| Formula | Symmetry | System | Functional | Remark | γ_surf [J m⁻²] |
|---|---|---|---|---|---|
| (0001)-oriented BrGeSbSe2 surface | R-3m | - | r²SCAN+rVV10 | - | 0.12 |
| Cd4Te3S | I-42m | (102) surface | r2SCAN meta-GGA | - | 0.29 |
| (001)-oriented Au5Hf12Os4Re5 surface | C2/m | - | r2SCAN meta-GGA | - | 1.30 |
| (210)-oriented double perovskite AlO6Sr2Ta surface | - | - | r2SCAN meta-GGA | - | 1.59 |
| ZrSe2 | Fd-3m | (311) surface | r2SCAN meta-GGA | - | 0.65 |
| (110)-oriented Bi12O28ReRhTa2 surface | P1 | - | r2SCAN meta-GGA | perhaps lowered by a distortion | 0.51 |
| (100)-oriented AlNa7O12Si3Zn surface | P1 | - | r2SCAN meta-GGA | - | 0.56 |
| CaHf2ZrN4 | P2/m | (10-1) surface | r2SCAN meta-GGA | - | 1.39 |